DFT results

With HSE06+BSE, we obtain for 4H-SiC (P63mc) (-1.2% biaxial strain in the (0001) plane) an index of refraction n at a wavelength of 589 nm accounting for electron-hole attraction of 2.635. Experimentally, unstrained SiC (4H, P63mc) has a refractive index of 2.698 (at 498 nm).
With HSE06+BSE, we obtain for K3ClBr2 (P-3m1) (at 2 GPa) an index of refraction n at a wavelength of 589 nm accounting for electron-hole attraction of 1.797.
Calculations on w-AlN with HSE06+BSE yield an index of refraction n at a wavelength of 589 nm accounting for electron-hole attraction of 2.211. Measurements on it find a refractive index of 2.2.
With HSE06+BSE, we obtain for ordered Mg$_{0.75}$Zn$_{0.25}$O (No. 12) (ε$_{biax}$ = -0.8% in the (010) plane) an index of refraction n at a wavelength of 589 nm accounting for electron-hole attraction of 1.900.
Calculations on SbAlO3 (R3m) with HSE06+BSE yield an index of refraction n at a wavelength of 589 nm accounting for electron-hole attraction of 2.392.
With HSE06+BSE, we obtain for A-type Y$_2$O$_3$ (No. 164) an index of refraction n at a wavelength of 589 nm accounting for electron-hole attraction of 2.167. Measurements on Y2O3 (Ia-3) find a refractive index of 1.87 (at 5000 nm).
With HSE06+BSE, we obtain for Be$_6$S$_5$O (No. 157) an index of refraction n at a wavelength of 589 nm accounting for electron-hole attraction of 2.426.
With HSE06+BSE, we obtain for Li$_3$AgI$_4$ (No. 121) an index of refraction n at a wavelength of 589 nm accounting for electron-hole attraction of 2.098.
With G0W0+BSE, we obtain for B1 MgO (+1.6% [110] uniaxial strain, lateral dimensions fixed) an index of refraction n at a wavelength of 589 nm accounting for electron-hole attraction of 1.778. As measured, unstrained MgO (periclase, Fm-3m) has a refractive index of 1.73 (single crystal, visible).
With HSE06+BSE, we obtain for wurtsalt ZnZrN$_2$ (ε$_{biax}$ = -1.5% in the (0001) plane) an index of refraction n at a wavelength of 589 nm accounting for electron-hole attraction of 3.027.
Calculations on Zn$_2$Ga$_3$AlO$_8$ (No. 166) (ε$_{biax}$ = +3% in the (0001) plane, all other strains zero) with HSE06+BSE yield an index of refraction n at a wavelength of 589 nm accounting for electron-hole attraction of 1.968.
Calculations on wurtzite BeO (No. 186) (shear strain of +5.4% between the [0001] and [1$\bar{1}$00] directions) with HSE06+BSE yield an index of refraction n at a wavelength of 589 nm accounting for electron-hole attraction of 1.810. Experiment gives unstrained BeO (hexagonal, P63mc) a refractive index of 1.72 (at 589 nm).